[r2SCAN] 4H-SiC (P63mc), B on Si's site next to F on C's site, 4H polytype, charge 0, on the C site with 4 Si at 1.89 Å and the Si site with 4 C at 1.89 to 1.90 Å: avg. Bader charge (2 C sites, 3.2 Å from defect center) = -2.66 e, Bader partial charge q on one silicon atom lying 3.3 Å from the defect center = 2.71 e, avg. Bader charge (2 Si sites, 3.5 Å from defect center) = 2.72 e, avg. Bader charge (2 Si sites, 3.7 Å from defect center) = 2.72 e, Bader partial charge q on one carbon atom lying 4.0 Å from the defect center = -2.74 e, Bader partial charge q on one carbon atom lying 5.3 Å from the defect center = -2.73 e
[ωB97M-V without VV10//ωB97X-D3(BJ)] gaseous OsOF2, name: difluorooxoosmium: net dipole moment = 0.88 D
[PBEsol on r2SCAN+rVV10 geometries] rutile-structured TiO₂ with 1 lanthanum substituted for titanium and 1 interstitially incorporated hydrogen per 16 formula units, most stable configuration found, cell and ions fully relaxed, P1 symmetry, ideal rutile axes (a ≤ b) (remark: not checked against measurements; the rutile cell is partly reconstructed; the rutile cell can't hold a distortion that may lower it): mean Born effective charge Z*aa of O = -2.93 e, ⟨Z*bb⟩ of O = -2.94 e, average Born effective charge of O along the c axis = -3.51 e, mean Born effective charge Z*aa of H = 0.86 e, ⟨Z*bb⟩ of H = 0.53 e, average Born effective charge of H along the c axis = 0.41 e
[r2SCAN on HSE06 geometries] orthorhombic Si₂N₂O (Cmc2₁, No. 36), Va_N, charge -2, spin 1/2, about C1 symmetry, nucleus: Si with 1 O at 1.68 Å, 2 N at 1.78 to 1.82 Å and 1 Si at 2.36 Å, 2.36 Å from the atom with the most spin: atomic spin population (Voronoi partitioning) = 0.136 electrons
[r2SCAN] a-Ga₂O₃, O atom (bonded to 3 Ga; 3.71 Å from the defect) at an O vacancy (charge 0; the missing O was bonded to 3 Ga; nearest metals Ga at 1.3 Å, Ga at 1.7 Å, Ga at 3.0 Å, Ga at 3.2 Å and Ga at 3.3 Å) (remark: such values missed their lab check; a learned potential made the glass; includes a lasting rearrangement of the glass): oxygen-17 quadrupolar coupling C_Q = 6.00 MHz, EFG tensor asymmetry = 0.36
[r2SCAN ΔSCF on r2SCAN+rVV10 geometries] α-cristobalite SiO2(101) with 4.9 single silanols per nm², Al atom (bonded to F and 2 C, and to O of the surface) of intact adsorbed AlMe2F, coverage 0.61 per nm² (remark: its lab check passed, but had no case like this; its calibration, in a metal, may not carry over): EB(Al 2p3/2) (adsorbate-free surface E_vac = 0, calibrated to one experimental line) = 79.32 eV
[r2SCAN+rVV10] zinc blende GaN with Sr on 25% of the cation sites and Sn on 25% of the cation sites, stress-free, one quasi-random Ga24Sr12Sn12N48 cell (remark: not checked against measurements): lattice constant a = 4.864 Å
[ωB97M-V//ωB97X-D3(BJ)] formation of the Te(SiH₃)⁺/Cl⁻ ion pair in electron collisions with free Te(SiH₃)Cl molecules (remark: not checked against measurements): 0 K thermochemical limit for the reaction = 7.43 eV